Simulation summary

At the PET-MAD level, Hf3 N8 Y5 (space group R-3m, no. 166) (temperature: 1600) shows a difference between the largest and the smallest expansion along the cell's axes, from 300 K to 1600 K, in dynamics under a universal potential of 0.5 10⁻⁶/K.
At the DFT-r2SCAN level, Cu3 La4 O4 S4 (space group I-42m, no. 121) shows a density of 5.84 g/cm³, an energy above competing phases of 11 meV/atom, a cohesive energy of 5.76 eV/atom and a states at Fermi level of 0.42 per eV per atom.
At the Boltzmann equation in r2SCAN level, Cu2 S3 Si1 (space group Cmc2_1, no. 36) shows a share of the lattice thermal conductivity that is tunnelling between modes in r2SCAN at 300 K of 1.90 %, a ratio of the best direction's lattice thermal conductivity to the worst's at 300 K by the Boltzmann equation in r2SCAN of 1.12, a lattice thermal conductivity in its worst direction at 300 K by the Boltzmann equation in r2SCAN of 5.76 W/(m K), a mean width of the phonons, as a share of their frequency, in r2SCAN at 300 K of 3.0 % and a mean lattice thermal conductivity at 300 K by the Boltzmann equation in r2SCAN of 6.01 W/(m K). When Cu2 S3 Si1 (Cmc21) is measured, the thermal conductivity is 2.3 W/(m K) (high-temperature form, 300 K).
According to r2SCAN+rVV10, a (1 0 2)-oriented ordered CdTe0.25Se0.75 surface (space group I-42m, no. 121) has a surface energy of 0.44 J/m2.
According to DFT-r2SCAN, Al1 Co6 Fe5 (space group P-3m1, no. 164) has a width of the hyperbolic range of photon energy of 0.00 eV, a chroma C* of 2, a lightness L* of 78.4, a redness a* of 0.00, a yellowness b* of 2 and a least plasma energy over polarisations of 4.94 eV.
According to DFT-r2SCAN, Ge1 Mn1 Sc1 (space group P-62m, no. 189) has a bulk modulus of 92 GPa.
According to DFT-r2SCAN, Al3 Ni2 Y1 (space group P6/mmm, no. 191) has a formation energy of -0.69 eV/atom.
At the r2SCAN0 level, B1 H4 Tl1 (space group F-43m, no. 216) shows a net magnetic moment of 0.00 μB/atom.
According to perturbation theory (r2SCAN), MgTe (space group F-43m) (temperature: 600, bands: hse06, carriers: electrons, doping: 19) has an electronic permittivity, as AMSET was given it of 5.0.
According to Boltzmann equation in PET-OMat, on a structure that the potential relaxed and DFT didn't, CsAgThS3 (space group Cmcm) (temperature: 300) has a mean lattice thermal conductivity at 300 K by the Boltzmann equation in a learned potential of 1.34 W/(m K), a lattice thermal conductivity in its best direction at 300 K by the Boltzmann equation in a learned potential of 2.23 W/(m K), a lattice thermal conductivity in its worst direction at 300 K by the Boltzmann equation in a learned potential of 0.38 W/(m K), a ratio of the best direction's lattice thermal conductivity to the worst's at 300 K by the Boltzmann equation in a learned potential of 5.81, a mean lattice thermal conductivity with one isotope of each element at 300 K by the Boltzmann equation in a learned potential of 1.35 W/(m K) and a mean width of the phonons, as a share of their frequency, at 300 K by the Boltzmann equation in a learned potential of 3.11 %.
According to PET-MAD, La1 Si3 Ta1 (space group P6_3/mmc, no. 194) (temperature: 1600) has a difference between the largest and the smallest expansion along the cell's axes, from 300 K to 1600 K, in dynamics under a universal potential of 2.7 10⁻⁶/K.
At the Boltzmann equation in r2SCAN level, As4 Sr3 (space group Fdd2, no. 43) shows a share of the lattice thermal conductivity that is tunnelling between modes at 300 K by the Boltzmann equation in r2SCAN of 9.06 %, a ratio of the best direction's lattice thermal conductivity to the worst's at 300 K by the Boltzmann equation in r2SCAN of 1.12, a lattice thermal conductivity in its worst direction at 300 K by the Boltzmann equation in r2SCAN of 1.55 W/(m K), a mean width of the phonons, as a share of their frequency, at 300 K by the Boltzmann equation in r2SCAN of 1.72 %, a mean lattice thermal conductivity at 300 K by the Boltzmann equation in r2SCAN of 1.63 W/(m K) and a mean lattice thermal conductivity in r2SCAN at 300 K in grains of 50 nm of 1 W/(m K).
According to DFT-r2SCAN, C2 K1 O6 Sc1 (space group R-3, no. 148) has a lattice thermal conductivity along a at 300 K by the Boltzmann equation in r2SCAN of 2.48 W/(m K), a lattice thermal conductivity along b at 300 K by the Boltzmann equation in r2SCAN of 2.48 W/(m K), a lattice thermal conductivity along c at 300 K by the Boltzmann equation in r2SCAN of 0.79 W/(m K), a free path beyond which half of the heat is carried at 300 K by the Boltzmann equation in r2SCAN of 5.5 nm, a mean lattice thermal conductivity with one isotope of each element at 300 K by the Boltzmann equation in r2SCAN of 1.92 W/(m K) and a share of the heat-carrying phonons' scattering that is by four-phonon collisions at 300 K by the Boltzmann equation in r2SCAN of 35.7 %.
At the r2SCAN+rVV10 level, Cl4 Er1 Li1 (space group P2/c, no. 13) shows a volume of 23.5 Å³/atom.
According to r2SCAN's bands fitted to HSE06's (with spin-orbit coupling), pyrochlore Y2Ge2O7 (space group Fd-3m) has a band gap of the bands used, in HSE06 with spin-orbit coupling of 5.28 eV.
At the r2SCAN+rVV10 level, a (11-20)-oriented Cd1 Hg1 Se1 Te1 surface (space group R3m, no. 160) shows an ionization energy of 5.34 eV.
According to DFT-r2SCAN, CuZn2InSe4 (space group I-42m) has a lattice thermal conductivity in its best direction at 300 K by the Boltzmann equation in r2SCAN of 8.27 W/(m K).
According to r2SCAN+U, Cr1 F5 K2 O1 (space group Cmcm, no. 63) has a bulk modulus of 23 GPa.
According to r2SCAN+U, Cu1 Mn1 O4 P1 (space group Cmcm, no. 63) has a formation energy of -2.03 eV/atom.
According to DFT-r2SCAN, Mg1 S8 V4 (space group F-43m, no. 216) has a largest atomic moment of 1.40 μB, a magnetisation of 0.29 T and a lead of parallel spins over the best other order of 13 meV per magnetic atom.
According to r2SCAN+U, F1 O3 V2 (space group Cmcm, no. 63) has a bulk modulus of 143 GPa.
According to r2SCANh, of the electrons alone, at long wavelengths, Ca2 Li4 Mg1 N6 Si2 (space group C2/m, no. 12) has a birefringence of 0.063 and a refractive index of 2.069.
According to r2SCAN+U, Cl1 Fe2 O4 P1 (space group C2/c, no. 15) (remark: the magnetic order is undecided) has a largest atomic moment of 3.44 μB, a magnetisation of 0.21 T and a lead of parallel spins over the best other order of -13 meV per magnetic atom.
At the G0W0 from r2SCAN, before the exciton level, Li2 Se4 Si1 Sr1 (space group I-42m, no. 121) shows a computed band gap by G0W0, before the exciton of 3.74 eV.